DFT results

## F2 on the bare MgO(100) surface, coverage 0.71 per nm², reacted: split into 2 × F (on Mg), 1 F-F bond opened
r²SCAN+rVV10 results
shortest bond from adsorbate F to surface Mg: 1.97 Å